[DFT (PBEsol)] CuCo₄Ru (space group C2/m, no. 12), +2.4% uniaxial deformation along [100]: magnetic moment = 1.06 μB per atom